Relaxed structures from a DFT study of interstitial H near the interface of ZrO2/SiO2 on Si(001)

They can include metastable forms and reference structures, such as a clean host or a free molecule. Learned potentials proposed many of the starting structures, and made any amorphous part.

A periodic cell (H5O130Si122Zr33, charge -1), relaxed in r2SCAN:
290
Lattice="10.8885 0 0 0 10.8885 0 1.0815 -0.3679 38.1182" pbc="T T T"
O 2.864 2.723 0.185
O 8.319 8.108 0.242
Si 4.043 3.849 0.306
Si 9.466 9.261 0.291
Si 1.599 1.726 0.438
Si 2.003 7.028 0.393
Si 4.104 9.372 0.437
Si 7.202 6.963 0.52
Si 7.517 1.788 0.582
Si 9.188 3.568 0.626
Si 2.829 0.04 1.631
Si 0.246 8.133 1.563
Si 8.487 0.012 1.737
Si 5.682 2.77 1.671
Si 3.033 5.451 1.742
Si 8.31 5.372 1.818
Si 5.633 8.185 1.767
Si 0.105 2.752 1.877
Si 4.275 1.366 2.992
Si 9.787 6.782 3.017
Si 1.532 9.518 3.018
Si 1.564 4.146 3.091
Si 7.035 9.564 3.067
Si 9.785 1.284 3.217
Si 6.929 4.09 3.18
Si 4.342 6.793 3.151
Si 5.629 0.015 4.404
Si 2.93 2.724 4.394
Si 2.912 8.177 4.408
Si 8.403 8.153 4.387
Si 8.349 2.693 4.464
Si 0.214 5.476 4.46
Si 0.257 10.822 4.513
Si 5.645 5.454 4.554
Si 6.979 1.349 5.804
Si 1.606 1.358 5.808
Si 4.249 4.067 5.822
Si 9.733 4.078 5.797
Si 1.566 6.832 5.804
Si 7.057 6.823 5.824
Si 4.284 9.53 5.785
Si 9.733 9.483 5.815
Si 8.359 -0.02 7.135
Si 2.948 0.003 7.181
Si 0.212 2.712 7.153
Si 5.633 2.715 7.16
Si 8.39 5.435 7.184
Si 2.906 5.455 7.155
Si 11.09 8.143 7.185
Si 5.659 8.176 7.158
Si 9.713 1.344 8.497
Si 4.31 1.365 8.546
Si 1.557 4.099 8.515
Si 6.995 4.067 8.519
Si 4.291 6.792 8.512
Si 1.565 9.513 8.52
Si 7.024 9.53 8.527
Si 9.739 6.792 8.56
Si 5.688 0.01 9.891
Si 11.051 -0.038 9.852
Si 8.342 2.689 9.873
Si 2.949 2.768 9.862
Si 5.643 5.428 9.884
Si 11.089 5.424 9.909
Si 2.944 8.162 9.876
Si 8.361 8.158 9.902
Si 1.554 1.364 11.098
Si 9.674 4.063 11.223
Si 1.578 6.803 11.238
Si 6.983 6.795 11.249
Si 4.346 9.519 11.217
Si 7.02 1.344 11.311
Si 4.312 4.087 11.299
Si 9.7 9.519 11.29
Si 2.959 0.067 12.424
Si 11.052 2.636 12.462
Si 8.324 5.433 12.607
Si 2.956 5.497 12.627
Si 5.67 8.165 12.65
Si 11.102 8.153 12.6
Si 8.321 -0.056 12.718
Si 5.671 2.712 12.689
Si 1.523 4.022 13.737
Si 1.659 9.59 13.768
Si 9.724 6.791 13.949
Si 4.27 1.291 13.956
Si 9.772 1.305 13.956
Si 6.996 4.099 14.077
Si 4.241 6.905 14.066
Si 6.99 9.464 14.172
Si 2.618 2.499 15.096
Si 10.933 5.166 15.1
Si 0.546 0.163 15.19
Si 8.719 2.941 15.232
Si 3.266 8.756 15.246
Si 5.086 10.38 15.266
Si 5.822 5.756 15.35
Si 8.231 7.828 15.467
O 1.555 1.372 15.623
O 9.843 4.06 15.691
O 7.046 6.751 15.772
H 0.85 5.8 16.165
O 3.055 3.305 16.432
O 8.186 2.165 16.564
O 11.187 10.224 16.58
H 5.366 -0.074 16.664
O 2.477 8.63 16.702
O 5.059 5.451 16.755
O 8.912 8.096 16.932
Si 1.268 9.335 17.563
O 6.5 3.63 17.824
O 10.016 5.895 17.942
Si 7.846 2.752 18.044
Si 2.58 3.362 17.986
O 1.063 3.977 18.075
Si 5.302 4.67 18.151
Si 9.763 7.482 18.192
O 11.211 8.207 18.215
O 9.226 3.476 18.528
O 2.633 1.877 18.589
O 3.83 4.178 18.655
Si 10.5 4.509 18.658
O 1.956 10.242 18.702
O 7.349 1.6 19.03
O 5.921 5.581 19.327
Si 2.031 0.736 19.556
O 8.943 7.696 19.583
O 11.415 1.229 19.916
O 6.544 10.171 20.001
O 10.747 4.806 20.211
Si 7.453 0.609 20.299
O 9.049 0.305 20.422
O 2.909 0.566 20.89
Si 6.383 5.237 20.851
Si 10.322 1.039 21.074
O 7.846 4.615 21.094
Si 9.237 8.063 21.165
O 10.523 8.959 21.232
Zr 5.93 8.858 21.35
O 5.326 4.167 21.495
O 6.322 6.699 21.551
O 7.037 1.258 21.707
O 3.293 5.772 21.734
O 10.009 2.456 21.863
Zr 9.749 4.521 21.855
O 4.073 8.262 21.915
O 7.856 8.637 21.916
O 9.36 6.672 22.071
O 2.9 3.161 22.206
Si 3.934 4.382 22.26
O 1.485 7.587 22.271
O 10.916 0.271 22.376
Si 2.988 7.185 22.453
O 5.314 10.347 22.646
Zr 3.17 0.992 22.824
Zr 11.409 9.184 23.063
O 11.333 4.827 23.191
Zr 7.623 6.717 23.347
O 2.574 9.983 23.387
H 9.616 9.005 23.52
Zr 6.591 0.876 23.623
O 1.601 1.826 23.749
O 4.902 1.972 23.711
O 3.897 4.614 23.914
O 8.898 4.886 23.949
O 6.517 5.094 23.927
Zr 10.437 1.561 24.014
O 8.412 2.033 24.062
O 3.348 7.216 24.122
O 5.893 7.676 24.07
Zr 1.887 3.836 24.204
Zr 4.382 9.235 24.218
Zr 10.451 6.03 24.836
O 11.483 7.811 24.803
O 10.768 -0.145 24.918
O 8.664 7.369 24.942
O 6.234 10.172 24.974
Zr 7.549 3.659 25.115
Zr 5.057 5.991 25.074
O 3.724 0.334 25.22
O 11.001 3.103 25.323
O 1.401 5.452 25.571
O 6.623 1.697 25.656
Zr 4.569 2.226 25.854
O 2.727 3.021 25.968
O 5.625 4.044 26.024
Zr 2.135 7.323 26.111
O 3.736 8.75 26.147
O 6.662 6.321 26.493
O 3.771 6.017 26.631
O 8.628 9.769 26.619
O 9.821 6.004 26.738
Zr 6.833 -0.215 26.849
Zr 8.305 7.592 26.915
Zr 10.548 10.439 26.899
O 8.018 3.769 27.038
O 1.308 9.144 27.031
Zr 3.064 10.47 27.044
O 1.523 0.818 27.101
O 9.956 1.492 27.178
Zr 0.945 2.758 27.215
O 4.76 0.877 27.492
O 6.497 8.858 27.721
Zr 6.501 4.915 28.008
O 1.859 6.845 28.19
O 9.992 7.963 28.172
O 7.303 1.129 28.332
O 2.269 3.748 28.45
O 10.42 3.94 28.351
Zr 8.914 2.507 28.557
O 4.921 3.634 28.553
Zr 3.35 5.475 28.614
O 8.042 6.175 28.695
Zr 9.99 5.891 28.895
O 5.199 6.39 29.015
O 2.86 9.625 29.028
Zr 0.863 8.536 29.138
O 10.638 10.353 29.052
Zr 5.624 1.854 29.356
O 0.861 1.908 29.586
O 7.299 3.463 29.575
Zr 5.774 8.329 29.55
O 5.423 10.505 29.871
O 3.72 1.5 30.042
O 11.07 6.986 30.31
Zr 2.347 2.966 30.369
O 9.228 1.86 30.48
O 2.869 5.115 30.531
O 7.389 8.202 30.567
Zr 3.595 10.356 30.704
Zr 10.889 0.496 30.776
O 9.562 4.649 30.947
O 4.454 8.484 31.124
O 1.003 9.394 31.069
O 5.854 2.491 31.439
Zr 7.926 3.243 31.578
O 1.967 0.892 31.817
O 1.069 3.696 31.89
Si 7.708 8.423 32.132
Si 10.59 4.516 32.173
O 3.533 3.399 32.252
O 7.085 4.953 32.271
Zr 11.179 7.911 32.326
O 9.178 7.891 32.415
O 9.878 0.071 32.498
O 2.427 7.232 32.466
O 7.441 9.971 32.508
Zr 2.532 5.196 32.644
Si 4.846 2.607 32.71
O 11.228 5.845 32.821
O 7.821 1.722 32.864
O 3.206 9.857 32.934
O 6.528 7.601 32.98
Si 8.402 0.247 33.126
O 4.269 1.14 33.127
Si 2.756 0.499 33.197
O 4.749 5.948 33.183
Zr 4.09 7.982 33.183
O 9.785 3.611 33.299
Si 6.394 5.949 33.299
O 5.451 3.325 34.054
O 11.211 8.728 34.159
O 1.927 0.797 34.522
O 2.42 5.203 34.624
O 7.203 5.828 34.717
O 8.253 0.057 34.755
Si 9.995 3.445 34.943
O 3.414 7.614 35.053
O 11.517 2.895 35.309
O 8.808 2.505 35.481
O 9.646 4.91 35.527
O 9.261 7.467 35.465
Si 1.963 1.965 35.648
O 3.494 2.551 35.556
Si 5.121 2.804 35.572
Si 2.434 6.448 35.649
Si 10.759 8.137 35.575
O 6.206 1.579 35.738
Si 8.492 6.057 35.682
Si 7.818 1.242 35.757
O 11.821 6.981 35.969
O 5.445 3.805 36.828
O 10.802 9.223 36.822
O 1.872 1.262 37.114
O 2.862 5.862 37.114
O 7.857 5.996 37.183
O 8.157 0.769 37.262
H 5.835 9.574 37.345
H 10.77 3.632 37.426
O 4.104 7.866 38.088

A periodic cell (H5O130Si122Zr33, charge -1), relaxed in r2SCAN:
290
Lattice="10.8885 0 0 0 10.8885 0 1.0815 -0.3679 38.1182" pbc="T T T"
O 2.863 2.732 0.184
O 8.321 8.116 0.237
Si 4.041 3.859 0.304
Si 9.464 9.274 0.283
Si 1.597 1.735 0.439
Si 2.004 7.043 0.393
Si 4.107 9.382 0.431
Si 7.2 6.975 0.518
Si 7.517 1.8 0.581
Si 9.191 3.579 0.623
Si 2.833 0.05 1.626
Si 0.248 8.15 1.557
Si 8.49 0.025 1.733
Si 5.684 2.784 1.668
Si 3.035 5.464 1.739
Si 8.313 5.384 1.812
Si 5.636 8.199 1.765
Si 0.107 2.766 1.877
Si 4.281 1.376 2.986
Si 9.791 6.794 3.009
Si 1.538 9.53 3.013
Si 1.569 4.159 3.088
Si 4.348 6.805 3.147
Si 7.041 9.576 3.063
Si 9.79 1.295 3.214
Si 6.935 4.103 3.176
Si 5.636 0.028 4.398
Si 2.938 2.735 4.388
Si 2.918 8.189 4.403
Si 8.412 8.165 4.38
Si 8.356 2.706 4.458
Si 0.22 5.491 4.454
Si 5.652 5.466 4.55
Si 0.265 10.835 4.508
Si 1.617 1.37 5.801
Si 6.988 1.361 5.798
Si 4.259 4.077 5.815
Si 9.742 4.091 5.79
Si 1.574 6.844 5.797
Si 7.068 6.835 5.817
Si 4.293 9.542 5.778
Si 9.743 9.494 5.808
Si 8.369 -0.009 7.125
Si 0.223 2.726 7.143
Si 2.915 5.467 7.145
Si 5.671 8.189 7.149
Si 2.961 0.017 7.175
Si 5.645 2.728 7.154
Si 8.401 5.449 7.178
Si 0.213 8.158 7.18
Si 4.324 1.377 8.541
Si 9.727 1.354 8.482
Si 1.569 4.111 8.507
Si 7.008 4.08 8.513
Si 4.303 6.803 8.498
Si 1.58 9.526 8.514
Si 7.037 9.542 8.519
Si 9.753 6.804 8.554
Si 11.066 -0.021 9.841
Si 5.703 0.02 9.885
Si 8.36 2.698 9.859
Si 2.963 2.783 9.852
Si 5.652 5.442 9.873
Si 11.105 5.438 9.902
Si 2.963 8.171 9.864
Si 8.375 8.171 9.895
Si 1.572 1.378 11.089
Si 9.693 4.07 11.209
Si 1.601 6.814 11.229
Si 6.992 6.807 11.236
Si 4.364 9.522 11.21
Si 7.041 1.356 11.298
Si 4.322 4.104 11.291
Si 9.719 9.533 11.277
Si 2.973 0.07 12.408
Si 11.08 2.658 12.457
Si 8.331 5.435 12.58
Si 2.974 5.514 12.632
Si 11.126 8.168 12.583
Si 8.346 -0.04 12.706
Si 5.688 2.726 12.666
Si 5.691 8.174 12.652
Si 1.546 4.04 13.751
Si 1.677 9.602 13.766
Si 4.296 1.294 13.923
Si 9.802 1.322 13.94
Si 9.741 6.79 13.899
Si 7.004 4.111 14.06
Si 4.261 6.919 14.079
Si 7.027 9.476 14.163
Si 2.662 2.501 15.077
Si 10.927 5.181 15.09
Si 0.571 0.184 15.185
Si 8.724 2.948 15.203
Si 3.299 8.789 15.245
Si 5.123 10.402 15.247
Si 5.852 5.769 15.357
Si 8.28 7.824 15.435
O 1.591 1.387 15.616
O 9.824 4.085 15.681
O 7.082 6.764 15.745
H 0.787 5.855 16.171
O 3.158 3.286 16.407
O 8.178 2.132 16.51
H 5.392 -0.038 16.643
O 11.209 10.252 16.578
O 2.532 8.706 16.715
O 5.139 5.477 16.791
O 9.008 8.044 16.876
Si 1.296 9.376 17.567
O 6.452 3.523 17.806
Si 2.612 3.375 17.938
O 1.08 3.964 17.916
Si 7.839 2.697 17.997
O 10.075 5.905 18.117
Si 5.333 4.636 18.158
Si 9.805 7.515 18.212
O 11.275 8.213 18.201
O 9.19 3.49 18.442
O 2.67 1.907 18.581
O 3.829 4.221 18.64
Si 10.538 4.422 18.62
O 1.933 10.293 18.729
O 7.421 1.538 19.011
O 6.024 5.474 19.359
O 8.957 7.94 19.526
Si 2.052 0.793 19.569
O 0.571 1.342 19.954
O 6.699 10.117 20.062
O 10.884 4.37 20.176
Si 7.53 0.605 20.328
O 9.129 0.389 20.527
H 10.166 6.48 20.647
O 2.945 0.598 20.893
Si 6.341 5.218 20.93
Si 10.399 1.149 21.144
Si 9.425 7.731 21.163
O 7.883 4.905 21.344
Zr 6.035 8.757 21.336
O 5.322 4.08 21.514
O 10.365 8.957 21.566
O 7.029 1.296 21.696
O 6.057 6.623 21.651
Zr 9.907 4.684 21.833
O 3.31 5.75 21.75
O 7.915 8.214 21.871
O 10.045 2.515 22.011
O 4.122 8.294 21.996
O 2.853 3.155 22.218
O 1.559 7.656 22.213
Si 3.924 4.344 22.281
O 11.061 0.332 22.39
Si 3.038 7.178 22.456
O 5.532 10.205 22.649
O 9.584 6.696 22.684
Zr 3.099 1.042 22.838
Zr 11.54 9.214 23.133
O 11.383 4.844 23.204
Zr 7.591 6.575 23.343
O 2.565 9.969 23.342
Zr 6.585 0.87 23.607
O 4.868 1.924 23.668
O 1.609 1.844 23.861
O 3.888 4.562 23.94
Zr 10.416 1.584 24.041
O 6.471 4.98 23.982
O 8.392 1.942 24.111
O 8.89 4.765 24.078
O 3.333 7.179 24.127
O 5.889 7.606 24.153
Zr 4.445 9.176 24.186
Zr 1.875 3.858 24.285
Zr 10.368 6.083 24.773
O 11.442 7.884 24.761
O 10.614 10.636 24.828
O 8.579 7.42 24.941
O 6.189 10.167 25.006
Zr 5.042 5.946 25.124
O 3.676 0.332 25.184
Zr 7.536 3.609 25.167
O 10.988 3.098 25.366
O 1.336 5.502 25.558
O 6.567 1.682 25.657
Zr 4.531 2.207 25.831
O 2.711 3.046 26.041
O 5.583 4.013 26.114
Zr 2.105 7.32 26.115
O 3.702 8.749 26.111
O 6.629 6.29 26.528
O 3.717 6.018 26.646
O 8.574 9.773 26.638
O 9.767 6.041 26.716
Zr 6.782 -0.217 26.871
Zr 8.253 7.591 26.914
Zr 10.498 10.418 26.884
O 1.456 0.791 27.018
O 1.27 9.135 27.007
Zr 3.025 10.463 27.003
O 7.984 3.754 27.093
O 9.903 1.468 27.162
Zr 0.919 2.739 27.257
O 4.698 0.889 27.483
O 6.439 8.854 27.725
Zr 6.472 4.902 28.06
O 1.828 6.857 28.192
O 9.96 7.985 28.159
O 7.252 1.131 28.349
O 10.381 3.932 28.349
O 2.221 3.777 28.474
Zr 8.882 2.488 28.564
Zr 3.324 5.489 28.641
O 4.871 3.668 28.661
O 8.018 6.172 28.72
Zr 9.963 5.896 28.865
O 5.169 6.405 29.032
O 2.819 9.64 29.001
O 10.611 10.361 29.036
Zr 0.827 8.539 29.126
Zr 5.582 1.858 29.383
O 0.857 1.895 29.553
O 7.277 3.448 29.601
Zr 5.742 8.342 29.564
O 5.375 10.508 29.872
O 3.682 1.499 30.061
O 11.028 6.993 30.299
Zr 2.324 2.979 30.375
O 9.22 1.853 30.487
O 2.824 5.138 30.55
O 7.366 8.226 30.568
Zr 3.536 10.351 30.694
Zr 10.866 0.497 30.768
O 9.537 4.639 30.953
O 4.405 8.488 31.121
O 0.99 9.396 31.056
O 5.837 2.47 31.457
Zr 7.91 3.244 31.592
O 1.929 0.896 31.821
O 1.045 3.686 31.896
Si 7.686 8.427 32.136
O 3.52 3.411 32.246
Si 10.568 4.513 32.174
O 7.052 4.949 32.276
Zr 11.154 7.911 32.316
O 9.152 7.886 32.417
O 9.861 0.052 32.489
O 2.398 7.236 32.477
O 7.419 9.97 32.526
Si 4.821 2.606 32.717
Zr 2.51 5.2 32.656
O 11.209 5.845 32.814
O 7.818 1.72 32.872
O 3.17 9.861 32.934
O 6.499 7.601 32.973
Si 8.393 0.242 33.133
O 4.231 1.148 33.142
Si 2.721 0.503 33.201
O 4.721 5.954 33.192
Zr 4.061 7.99 33.186
O 9.765 3.615 33.308
Si 6.367 5.952 33.302
O 5.432 3.325 34.056
O 11.193 8.727 34.149
O 1.897 0.802 34.528
O 2.394 5.208 34.636
O 7.184 5.838 34.716
O 8.253 0.061 34.763
Si 9.978 3.454 34.951
O 3.39 7.623 35.057
O 11.5 2.904 35.316
O 8.791 2.514 35.49
O 9.627 4.92 35.53
O 9.242 7.477 35.462
O 3.478 2.554 35.56
Si 5.106 2.804 35.575
Si 10.741 8.145 35.57
O 6.194 1.578 35.738
Si 1.946 1.97 35.654
Si 8.474 6.067 35.681
Si 2.412 6.457 35.655
Si 7.807 1.246 35.761
O 11.799 6.99 35.975
O 5.437 3.811 36.824
O 10.789 9.238 36.812
O 1.862 1.269 37.12
O 2.848 5.874 37.119
O 7.842 6.01 37.184
O 8.146 0.774 37.267
H 5.839 9.582 37.339
H 10.774 3.645 37.425
O 4.11 7.874 38.082

A periodic cell (H5O130Si122Zr33, charge -1), relaxed in r2SCAN:
290
Lattice="10.8885 0 0 0 10.8885 0 1.0815 -0.3679 38.1182" pbc="T T T"
O 2.853 2.73 0.189
O 8.305 8.117 0.245
Si 4.036 3.853 0.31
Si 9.458 9.264 0.296
Si 1.591 1.73 0.442
Si 1.993 7.029 0.398
Si 4.088 9.377 0.441
Si 7.194 6.966 0.522
Si 7.508 1.793 0.588
Si 9.176 3.575 0.632
Si 2.816 0.044 1.639
Si 0.233 8.133 1.569
Si 8.475 0.016 1.742
Si 5.67 2.772 1.676
Si 3.022 5.454 1.748
Si 8.297 5.377 1.825
Si 5.62 8.187 1.766
Si 0.093 2.756 1.879
Si 4.26 1.372 2.999
Si 9.77 6.788 3.025
Si 1.515 9.523 3.023
Si 1.548 4.152 3.095
Si 7.018 9.569 3.069
Si 9.77 1.292 3.222
Si 6.912 4.097 3.186
Si 4.327 6.8 3.156
Si 5.611 0.019 4.409
Si 2.911 2.73 4.4
Si 2.893 8.183 4.413
Si 8.384 8.16 4.393
Si 8.331 2.7 4.469
Si 0.197 5.481 4.466
Si 0.238 10.827 4.519
Si 5.626 5.46 4.56
Si 1.585 1.366 5.813
Si 6.958 1.356 5.809
Si 4.227 4.075 5.828
Si 9.712 4.085 5.803
Si 1.546 6.84 5.809
Si 7.035 6.831 5.83
Si 4.263 9.537 5.79
Si 9.711 9.492 5.821
Si 8.335 -0.012 7.142
Si 2.925 0.01 7.186
Si 5.609 2.722 7.164
Si 11.077 2.719 7.16
Si 8.366 5.442 7.19
Si 2.882 5.463 7.163
Si 5.635 8.183 7.165
Si 11.066 8.15 7.19
Si 9.686 1.354 8.505
Si 1.53 4.109 8.522
Si 6.968 4.077 8.524
Si 4.264 6.802 8.52
Si 1.539 9.523 8.525
Si 6.998 9.54 8.534
Si 4.284 1.374 8.552
Si 9.714 6.8 8.566
Si 5.66 0.019 9.898
Si 11.022 -0.03 9.859
Si 8.312 2.7 9.88
Si 2.921 2.777 9.867
Si 5.614 5.437 9.891
Si 11.059 5.432 9.918
Si 2.915 8.172 9.883
Si 8.333 8.166 9.909
Si 1.523 1.375 11.103
Si 9.637 4.077 11.233
Si 1.545 6.814 11.245
Si 4.315 9.529 11.224
Si 6.989 1.355 11.319
Si 4.282 4.097 11.305
Si 6.952 6.805 11.257
Si 9.668 9.527 11.297
Si 2.927 0.079 12.429
Si 11.014 2.645 12.464
Si 8.287 5.447 12.624
Si 2.923 5.507 12.631
Si 11.066 8.16 12.611
Si 8.287 -0.049 12.725
Si 5.64 2.724 12.698
Si 5.638 8.173 12.657
Si 1.48 4.039 13.733
Si 1.625 9.6 13.768
Si 4.235 1.305 13.962
Si 9.737 1.313 13.961
Si 9.682 6.808 13.971
Si 6.955 4.114 14.095
Si 4.209 6.913 14.071
Si 6.953 9.475 14.182
Si 2.575 2.516 15.087
Si 10.893 5.176 15.108
Si 0.513 0.17 15.191
Si 8.68 2.948 15.237
Si 3.232 8.762 15.243
Si 5.046 10.393 15.272
Si 5.777 5.77 15.378
Si 8.185 7.845 15.495
O 1.519 1.385 15.614
O 9.806 4.064 15.698
O 7.004 6.763 15.797
H 0.807 5.811 16.174
O 2.996 3.343 16.416
O 8.143 2.164 16.564
O 11.161 10.23 16.583
H 5.325 -0.065 16.672
O 2.44 8.622 16.696
O 5 5.482 16.782
O 8.85 8.129 16.968
Si 1.238 9.331 17.559
O 6.459 3.662 17.792
O 9.924 5.913 17.944
Si 7.784 2.758 18.038
Si 2.5 3.387 17.964
O 0.998 4.038 18.052
Si 5.246 4.671 18.163
Si 9.719 7.503 18.21
O 11.178 8.204 18.212
O 2.437 1.888 18.517
O 9.171 3.474 18.527
O 3.778 4.145 18.657
Si 10.43 4.529 18.65
O 1.928 10.225 18.705
O 7.226 1.62 19.013
O 5.871 5.558 19.359
Si 2.067 0.713 19.554
O 8.958 7.728 19.636
O 6.595 10.113 19.982
O 9.067 0.375 20.226
Si 7.45 0.591 20.239
O 0.64 1.099 20.215
O 10.694 4.824 20.2
O 3.24 0.626 20.664
Si 6.378 5.207 20.867
O 7.835 4.563 21.089
Si 10.227 0.994 21.157
Si 9.256 8.031 21.223
Zr 5.979 8.831 21.367
O 10.519 8.929 21.412
O 5.309 4.152 21.514
O 6.4 6.671 21.569
O 7.091 1.201 21.683
O 3.243 5.727 21.785
O 4.133 8.178 21.753
O 10.024 2.465 21.868
Zr 9.735 4.479 21.855
H 1.537 -0.149 21.984
O 7.92 8.624 22.038
O 9.383 6.637 22.113
O 2.886 3.104 22.203
Si 3.913 4.336 22.274
O 1.573 7.702 22.278
Si 3.051 7.195 22.442
O 10.273 0.163 22.561
Zr 3.058 0.86 22.621
O 5.356 10.274 22.667
Zr 0.738 9.354 23.092
O 11.331 4.81 23.171
Zr 7.632 6.67 23.38
Zr 6.588 0.876 23.591
O 1.485 1.723 23.629
O 2.739 9.859 23.552
O 4.863 1.878 23.709
O 3.886 4.536 23.932
O 6.498 5.028 23.911
O 8.895 4.921 23.993
Zr 10.37 1.501 24.135
O 8.391 2.076 24.064
O 3.432 7.205 24.109
O 5.938 7.633 24.12
Zr 1.855 3.745 24.158
Zr 4.52 9.226 24.365
Zr 10.513 6.077 24.754
O 8.774 7.507 24.843
O 11.539 7.872 24.77
O 10.821 10.606 24.926
O 6.365 10.161 24.963
Zr 7.555 3.668 25.14
Zr 5.053 5.928 25.066
O 11.033 3.098 25.332
O 3.842 0.241 25.361
O 1.436 5.468 25.499
O 6.627 1.691 25.65
Zr 4.575 2.192 25.796
O 2.712 2.96 25.919
O 5.632 4.023 26.07
Zr 2.171 7.308 26.108
O 3.802 8.693 26.247
O 6.752 6.286 26.428
O 3.788 5.984 26.633
O 8.656 9.797 26.623
O 9.846 6.039 26.662
Zr 8.355 7.614 26.843
Zr 6.869 -0.182 26.864
Zr 10.59 10.384 26.944
O 1.554 0.782 27.113
O 9.979 1.463 27.126
O 8.052 3.758 27.06
O 1.376 9.125 27.062
Zr 3.115 10.443 27.122
Zr 0.996 2.729 27.213
O 4.801 0.942 27.543
O 6.533 8.868 27.702
Zr 6.556 4.933 28.015
O 10.049 8.008 28.101
O 1.859 6.803 28.182
O 7.355 1.139 28.345
O 10.467 3.945 28.313
O 2.331 3.72 28.429
Zr 8.971 2.497 28.556
O 4.96 3.708 28.635
Zr 3.4 5.461 28.623
O 8.103 6.201 28.659
Zr 10.047 5.904 28.819
O 5.241 6.421 28.992
O 2.895 9.599 29.098
O 10.682 10.35 29.07
Zr 0.907 8.524 29.158
Zr 5.656 1.888 29.345
Zr 5.824 8.346 29.541
O 0.879 1.909 29.576
O 7.356 3.467 29.569
O 5.473 10.508 29.867
O 3.76 1.504 30.059
O 11.06 6.987 30.287
Zr 2.372 2.962 30.362
O 9.26 1.844 30.48
O 2.858 5.117 30.524
O 7.431 8.197 30.569
Zr 3.673 10.364 30.738
Zr 10.92 0.492 30.798
O 9.596 4.624 30.932
O 4.521 8.491 31.144
O 0.993 9.379 31.093
O 5.889 2.497 31.44
Zr 7.961 3.243 31.576
O 1.989 0.883 31.818
O 1.097 3.672 31.898
Si 7.729 8.416 32.139
O 3.565 3.406 32.238
Si 10.617 4.498 32.16
O 7.111 4.951 32.268
Zr 11.187 7.899 32.337
O 9.191 7.876 32.438
O 9.899 0.07 32.51
O 2.452 7.229 32.459
O 7.463 9.965 32.511
Zr 2.554 5.191 32.644
Si 4.873 2.611 32.703
O 11.256 5.832 32.802
O 7.844 1.72 32.863
O 3.236 9.856 32.943
O 6.547 7.594 32.984
Si 8.42 0.245 33.13
O 4.288 1.142 33.112
Si 2.775 0.497 33.201
O 4.769 5.94 33.182
Zr 4.113 7.973 33.186
O 9.803 3.608 33.294
Si 6.414 5.942 33.298
O 5.463 3.325 34.055
O 11.226 8.723 34.164
O 1.943 0.795 34.522
O 2.429 5.202 34.624
O 7.216 5.82 34.719
O 8.262 0.056 34.758
Si 10.006 3.444 34.939
O 3.429 7.607 35.056
O 11.527 2.893 35.307
O 8.817 2.506 35.477
O 9.659 4.909 35.523
O 9.271 7.464 35.469
Si 1.972 1.964 35.649
O 3.503 2.549 35.554
Si 5.129 2.805 35.573
Si 10.768 8.135 35.581
O 6.214 1.58 35.737
Si 8.504 6.053 35.684
Si 2.444 6.446 35.651
Si 7.826 1.245 35.757
O 11.832 6.981 35.974
O 5.446 3.804 36.832
O 10.805 9.221 36.827
O 1.873 1.262 37.114
O 2.866 5.858 37.119
O 7.865 5.991 37.183
O 8.16 0.775 37.264
H 5.818 9.581 37.349
H 10.754 3.638 37.43
O 4.085 7.874 38.094
